DFT results

Rb2MnBr6 (No. 164) by r2SCAN+U → atomic volume 32.8 Å3/atom
tungsten dichloride dioxide (No. 42) by PBE → net magnetization 0.00 μB per atom
H2BrClO5 (No. 8) by r2SCAN+D4 → atomic volume 14.5 Å3/atom
Zr2NiGa8 (No. 123) by r2SCAN → bulk elastic modulus 109 GPa
Ti2O3 (C2/c) by r2SCAN+U → density ρ 4.46 g/cm^3; vs experimental value: Ti2O3 (corundum, R-3c): density = 4.574 g/cm³ (298 K, X-ray diffraction)
Pb2Cl3F (No. 43) by HSE06 → calculated Eg^dir 4.75 eV, density ρ 5.35 g/cm^3, decomposition energy (negative if stable) 68 meV atom⁻¹
Cs4IBr3 (Pm-3m) by rev-vdW-DF2 → net magnetization 0.00 μB per atom
NaBC (No. 194) by r2SCAN → enthalpy of formation -0.12 eV/atom
iron(III) fluoride (No. 127) by r2SCAN+U → density ρ 3.38 g/cm^3, decomposition energy (negative if stable) 6 meV atom⁻¹; vs experimental value: FeF3 (hexagonal): density = 3.52 g/cm³
YbAl2Ge2 (P-3m1) by r2SCAN → net magnetization 0.00 μB per atom
copper(III) fluoride (No. 227) by r2SCAN → atomic volume 15.4 Å3/atom
VPdBe (No. 62) by r2SCAN → bulk elastic modulus 175 GPa
NaPt2AlO6 (No. 193) by r2SCAN → density ρ 6.56 g/cm^3, decomposition energy (negative if stable) 24 meV atom⁻¹, E_coh per atom 4.79 eV/atom
TiFeBe2Ge (No. 139) by r2SCAN → shear modulus G 88 GPa, E 218 GPa
Pb2VO3F2 (I4mm) by r2SCAN+rVV10 → maximum local moment m_max 0.68 μ_B, magnetization 0.00 T, ferromagnetic stabilization energy relative to the lowest competing magnetic order -28 meV per magnetic atom
AgFeBr4 (No. 112) by r2SCAN+U → density ρ 3.96 g/cm^3, decomposition energy (negative if stable) 5 meV atom⁻¹
silver bismuth sulfide (No. 164) by r2SCAN+D4 → enthalpy of formation -0.29 eV/atom; vs experimental value: AgBiS2 (phase not stated): formation enthalpy = -118.6 kJ/mol, or -0.3073 eV/atom (298 K, EMF)
BPS4 (I222) by HSE06 → net magnetization 0.00 μB per atom
terbium niobate (No. 13) by HSE06 (remark: 4f levels left out) → calculated VBM–CBM gap 5.28 eV
CsRu2Se3 (No. 63) by r2SCANh → net magnetization 0.00 μB per atom
LaMnO3 (Pnma) by r2SCAN+U → maximum local moment m_max 3.51 μ_B, magnetization 0.77 T, absolute value of the spin polarization at EF 100 %; vs experimental value: ordered moment = 3.7 μB (orthorhombic, for Mn, 4.2 K)
Rh2O3(II)-type alumina by HSE06 → calculated VBM–CBM gap 7.57 eV; vs experimental value: Al2O3 (α, R-3c): band gap = 8.8 eV (300 K)
CsTlF4 (No. 88) by r2SCAN → atomic volume 20.2 Å3/atom
cadmium ferrite (No. 160) by r2SCAN → atomic volume 11.8 Å3/atom